Calculated properties

With HSE06 hybrid DFT, we obtain for interstitial H near the interface of amorphous La2O3 on amorphous SiO2 (3.1 Å into the amorphous La2O3 from interface 1, bonded to 1 La + 1 O at charge +1, bonded to 3 La at charge -1) (remark: one site in one model; this method missed its lab check) a transition level above valence band of amorphous La2O3 (+1/-1) of 3.33 eV, a transition level below conduction band of amorphous La2O3 (+1/-1) of 1.39 eV, a transition level above valence band of amorphous SiO2 (+1/-1) of 5.44 eV and a transition level below conduction band of amorphous SiO2 (+1/-1) of 2.03 eV.
With rev-vdW-DF2, we obtain for the surface dissociation step CHCHCHCH* + * → CHCHCCH* + H* on Hf/N-terminated HfN(100) a C-H distance in the transition state (breaking bond) of 1.50 Å, a magnitude of the transition state's imaginary frequency (rigid slab) of 791 cm-1, a net Bader charge on the adsorbate in the transition state of -1.89 e and a zero-point correction to the forward barrier of -0.18 eV.
Calculations on an O atom (bonded to 2 Si at 1.62 to 1.64 Å with an angle of 140°; 4.1 Å from the defect's centre; 0.6 Å into the amorphous SiO2 from the interface) at a Si vacancy with added H (charge -1; 3.0 Å into the Si from the interface) in a stack of atomistic model 3 of SiO₂ on the (001) surface of silicon with HSE06 ΔSCF (remark: atoms' shifts narrowly missed their lab check; one small model of the interface; atoms move off their sites) yield a core-level O 1s binding-energy shift (relative to the mean line inside the amorphous SiO2 without the defect) of -1.25 eV.
Calculations on the dissociation SiH₂I₂* → SiHI₂* + H* on the mixed Ni/Si-terminated NiSi(111) surface precovered with 1.9 dmap per nm² (1.54 nm² cell, dmap: 1-dimethylamino-2-propoxide) with RPBE//rev-vdW-DF2 (remark: not checked against measurements; the layer rearranges into a lower form than its reference; the layer has a lower arrangement that the search missed) yield a reaction energy (each species adsorbed separately) of -0.32 eV.
With HSE06 (partly with r2SCAN force constants) + T-matrix and Boltzmann transport, we obtain for a cadmium substitutional on silicon in β-Si₃N₄ (P6₃/m) (-2 charge state, 1 × 10²⁰ defects per cm³, excluding scattering by free carriers, isotropic average) (remark: the same calculation in r2SCAN missed its lab check on dopants that give free carriers; the defect's scattering is probably a little low; this method makes the pure crystal's conductivity far too high) a lattice thermal conductivity at 200 K of 68.4 W/(m K), a lattice thermal conductivity at 400 K of 46.0 W/(m K) and a lattice thermal conductivity at 600 K of 35.8 W/(m K).
Calculations on iridium diffusion by exchange with a vacancy in Mo₃Si (Pm3̄n) (substituting for Mo, as a complex with a vacant Mo site) with r2SCAN meta-GGA (remark: this method missed its lab check; an upper bound) yield an activation energy of diffusion at a fixed vacancy concentration of 2.17 eV.
Calculations on Si on Al's site next to interstitial H in alpha-Al2O3 (R-3c) (net spin 1 μB at charge -1 and 0 μB at charge -2, in a metastable form at charge -1) with r2SCAN meta-GGA (remark: it has rearranged away from the named sites; from an extrapolated curve; such barriers missed their lab check, and real ones can be far lower) yield a classical capture barrier from the configuration-coordinate curves (hole capture at charge -2) of 2.39 eV.
Calculations on the reaction MoBr2* → MoBr* + Br* on Si-terminated Mo5Si3(110) with optB88-vdW//rev-vdW-DF2 (remark: this method puts whole depositions too far uphill) yield a reaction energy (each species adsorbed separately) of 0.46 eV.
Calculations on a Si atom (bonded to 2 H and 2 N, and to O of the surface) of intact adsorbed SiH2(NHtBu)2 on bare monoclinic-phase ZrO₂ (1̄11) substrate (surface coverage 0.75 nm⁻²) with r2SCAN on r2SCAN+rVV10 geometries yield a Bader charge of Si (ground state) of 2.93 e, a Bader charge of Si (with the core hole, counting its charge) of 2.50 e and an adsorbate's gain of Bader electrons with the core hole (which overstates the charge transfer) of 0.32.
Calculations on a sulfur substitutional on oxygen in ordered Hf₀.₅Zr₀.₅O₂ (Pc) (at an O site coordinated by 2 Hf and 1 Zr (mean distance 2.11 Å), magnetic moment 1 μB in charge state +3 and 0 μB in charge state +2, metastable configuration in charge state +3) with r2SCAN meta-GGA (remark: one charge is never the lowest (negative U); one charge would lose its carrier to a band; the host itself traps this carrier about as well; this method missed its lab check) yield a transition level above valence band (+3/+2) of -0.13 eV and a transition level below conduction band (+3/+2) of 4.59 eV.
With r2SCAN meta-GGA, we obtain for a Zn atom (bonded to 4 O at 1.93 to 2.07 Å) in amorphous indium gallium zinc oxide with an atomic ratio of In:Ga:Zn = 3:1:1 (pristine structure from quench run 5) (remark: such values missed their lab check; a learned potential made the glass) a quadrupole coupling C_Q of ⁶⁷Zn of -18.5 MHz and a field-gradient asymmetry η of 0.65.
Calculations on an O atom (of a hydroxyl; neighbours In at 2.20 Å (which has 6 O), In at 2.21 Å (6 O), In at 2.38 Å (5 O); H at 0.967 Å; 0.97 Å from the defect) at interstitial H (charge +1; as a hydroxyl; nearest metals In at 2.6 Å, In at 2.7 Å, In at 2.7 Å, In at 3.0 Å and In at 3.1 Å) in amorphous indium gallium zinc oxide with an atomic ratio of In:Ga:Zn = 4:1:1 with r2SCAN ΔSCF (remark: a learned potential made the glass; without the cell's charged background, about 0.2 eV higher per unit of positive charge) yield a core-level O 1s binding-energy shift (relative to its element's mean in the defect-free film) of 2.33 eV.
With PBEsol on HSE06 geometries, we obtain for a pair made of a calcium substitutional on hafnium and a sulfur substitutional on oxygen in baddeleyite-type HfO₂ (charge +1, spin 1/2, on the O site with 3 Hf at a mean 2.08 Å, about C1 symmetry, nucleus: Hf with 6 O at 2.02 to 2.20 Å and 1 S at 2.50 Å, 2.5 Å from the atom with the most spin) (remark: this charge is never the stable one; the isotropic part lacks core polarization) an isotropic ¹⁷⁷Hf hyperfine coupling a of -8.27 MHz and an axial ¹⁷⁷Hf hyperfine coupling b (A∥ = a + 2b) of 0.74 MHz.
Calculations on an O atom (bonded to 1 In and 3 Zn; 3.58 Å from the defect) at an O vacancy holding one H (charge +1; as H on metal; the missing O was bonded to 1 In and 3 Zn; nearest metals Zn at 1.9 Å, Zn at 2.0 Å, In at 2.3 Å, Zn at 2.6 Å and Zn at 3.4 Å) in amorphous indium-zinc oxide (1:2 In:Zn) with LAK on r2SCAN geometries (remark: such values missed their lab check; a learned potential made the glass) yield a quadrupole coupling C_Q of ¹⁷O of -2.84 MHz.
Calculations on Mg on Al's site next to Zr on Al's site in wurtzite AlN (P63mc) (in its lowest form at each charge) with HSE06 hybrid DFT (remark: not checked against measurements) yield a relaxation volume (charge -1, Fermi level at the valence band top) of 14.1 Å³, a relaxation volume (charge -1, Fermi level at the conduction band bottom) of 7.1 Å³, a slope of the formation energy with tensile biaxial strain in the (001) plane (charge -1, Fermi level at the valence band top) of -507 meV/%, a slope of the formation energy with tensile strain under uniaxial stress along [100] (charge -1, Fermi level at the valence band top, minimum over orientations) of -185 meV/% and a slope of the formation energy with tensile strain under uniaxial stress along [100] (charge -1, Fermi level at the valence band top, maximum over orientations) of -169 meV/%.
Calculations on an O atom (bonded to 2 Ga and 2 Zn; 3.58 Å from the defect) at an O vacancy holding one H (charge +1; as H on metal; the missing O was bonded to 3 Ga; nearest metals Ga at 1.8 Å, Ga at 1.9 Å, Ga at 2.9 Å, Ga at 3.5 Å and Zn at 3.5 Å) in amorphous gallium-zinc oxide (2:1 Ga:Zn) with LAK on r2SCAN geometries (remark: such values missed their lab check; a learned potential made the glass) yield a quadrupole coupling C_Q of ¹⁷O of -4.17 MHz.
With RPBE, we obtain for N at the fcc Cu Σ17(410)[001] symmetric tilt grain boundary (one segregated atom for every 0.79 nm² of boundary) (remark: the same calculation in r2SCAN missed its lab check) a segregation energy from an interstitial site in bulk Cu (negative if bound) (most stable site) of -0.84 eV.
With HSE06-D3(BJ)//r2SCAN+rVV10, we obtain for the reaction AsCl3(g) → AsCl2* + Cl* (dissociative adsorption) at the two atoms of one dimer (bare Ge and bare Ge) on Ge(001)-(2×1) with all other surface sites capped by H (2.56 nm² slab cell) (remark: not checked against measurements) an adsorption energy before reaction (negative if bound) of -0.76 eV and a reaction energy (from the separated reactants to the product) of -2.73 eV.
With DLPNO-CCSD(T)/CBS//B3LYP-D4 plus ωB97M-V/SMD solvation, we obtain for the aqueous cleavage of the Si-Si bond of SiH2(SiH3)-SiH3 (a cluster model of silicon) by F⁻ (2 further explicit waters, etchant at 1 mol/L, associative path) (remark: this method missed its lab check; the change with temperature is unreliable; rough, as its top isn't a saddle) a log10 of the Eyring rate per bond in s⁻¹ (80 °C, 1 mol/L of etchant) of -1.9.
Calculations on *CH₃OH → *CH₃O + *H on Ni₂Al₃(101̄1) (Al-terminated) with harmonic transition-state theory on RPBE//rev-vdW-DF2 yield a log10 of the forward rate constant in s⁻¹ (200 °C) of 11.0, a log10 of the forward rate constant in s⁻¹ (300 °C) of 11.3, a log10 of the forward rate constant in s⁻¹ (400 °C) of 11.5, a log10 of the backward rate constant in s⁻¹ (300 °C, per site at unit coverages) of -1.6 and a log10 of the reaction probability per collision from the gas (300 °C) of -1.2.
With transition-state theory with Eckart tunneling on PW6B95-D3(BJ)//ωB97X-D3(BJ), we obtain for the gas-phase oxygen transfer Ir(hfac)(CO) + N2O → IrO(hfac)(CO) + N2 (hfac: hexafluoroacetylacetonate) (remark: the same calculation in ωB97M-V missed its lab check on rates; needs a change of spin, so may be far slower; overstated, as the saddle lies below the reactants; strong spin-orbit coupling is left out; a far lower saddle may exist) a log10 of the rate constant in cm³ molecule⁻¹ s⁻¹ (100 °C, singlet path, high-pressure limit) of -13.8, a log10 of the rate constant in cm³ molecule⁻¹ s⁻¹ (200 °C, singlet path, high-pressure limit) of -13.6, a log10 of the rate constant in cm³ molecule⁻¹ s⁻¹ (300 °C, singlet path, high-pressure limit) of -13.5 and a log10 of the rate constant in cm³ molecule⁻¹ s⁻¹ (400 °C, singlet path, high-pressure limit) of -13.4.
Calculations on the gas-phase proton-transfer reaction TaI₅ + H₂O₂ → Ta(OOH)I₄ + HI with transition-state theory with Eckart tunneling on ωB97M-V//ωB97X-D3(BJ) (remark: this method missed its lab check on rates) yield a log10 of the rate constant in cm³ molecule⁻¹ s⁻¹ (100 °C, high-pressure limit) of -17.6, a log10 of the rate constant in cm³ molecule⁻¹ s⁻¹ (200 °C, high-pressure limit) of -17.0, a log10 of the rate constant in cm³ molecule⁻¹ s⁻¹ (300 °C, high-pressure limit) of -16.6 and a log10 of the rate constant in cm³ molecule⁻¹ s⁻¹ (400 °C, high-pressure limit) of -16.2.
With HSE06 hybrid DFT, we obtain for a pair made of a magnesium substitutional on zinc and a tin substitutional on zinc in wurtzite ZnO (charge +1, spin 1/2, about Cs symmetry, nucleus: O with 1 Sn at 2.02 Å and 3 Zn at 2.04 to 2.05 Å, 2.02 Å from the atom with the most spin, mean of 2 alike) (remark: probably depends on the cell's size) an isotropic ¹⁷O hyperfine coupling a of -140 MHz, an axial ¹⁷O hyperfine coupling b (A∥ = a + 2b) of -10.6 MHz, a quadrupole coupling eQVzz/h of ¹⁷O of -2.64 MHz, a field-gradient asymmetry η of 0.13, a net spin on the atom (in its Voronoi cell) of 0.081 electrons and a net s spin on the atom (in its PAW sphere) of 0.015 electrons.
Calculations on a Ga atom (bonded to 4 N at 1.95 to 1.96 Å; 3.4 Å from the defect's centre; 4.2 Å into the Al0.25Ga0.75N from the interface at the Ga face (0001) of GaN) (the lower in binding energy of 2 such) at interstitial H (charge +1; 5.3 Å into the Al0.25Ga0.75N from the interface at the Ga face (0001) of GaN) in a stack of coherent epitaxial film of Al₀.₂₅Ga₀.₇₅N on the (0001) surface of GaN with HSE06 hybrid DFT (remark: one small model of the interface; the alloy is an ordered stand-in) yield an intrinsic-atomic-orbital (IAO) charge of Ga (ground state) of 0.86 e.